Simulation summary

crystal & functional & remark & result \\
\hline
Ag(111) coating on KCl(001) (rock salt structure) & r²SCAN+rVV10 & this method failed a lab check: a work of adhesion's change between two substrates & separation work 0.360 J/m2; adhesion work (no more than twice the surface energy of the metal) 0.356 J/m2; Young contact angle θY 135 ° \\
B6O(10-11) [R-3m] grown on Ga2O3(10-11) [R-3c], lattice match 2 & r²SCAN+rVV10 & - & ideal work of separation (W_sep) 3.42 J/m2; d_min (film–substrate) 1.40 Å; interface dipole -1.54 eV \\
BaTiF6(11-20) [R-3m] grown on InI(001) [Cmcm], lattice match 3 & r²SCAN+rVV10 & - & ideal work of separation (W_sep) 0.379 J/m2; d_min (film–substrate) 2.66 Å; interface dipole -0.223 eV \\
Im-3m Na(110) on P63/mmc Zn(10-10), fit 4 & r²SCAN+rVV10 & - & ideal work of separation (W_sep) 0.984 J/m2; d_min (film–substrate) 2.88 Å; work function of Na minus that of Zn -1.39 eV \\